Computed values

crystal; symmetry; system; theory; remark; phonon mean free path (below which 50% of the heat is carried) [nm]
IGZO; R3m; Si_Ga defect, ordered model, q = +1, n_def = 1×10²⁰ cm⁻³, T = 300 K, BTE-RTA without phonon-carrier scattering; r2SCAN + T-matrix and Boltzmann transport; "this method missed its lab check on dopants that give free carriers; the defect's scattering is probably a little low; the real, disordered material conducts heat much less well"; 170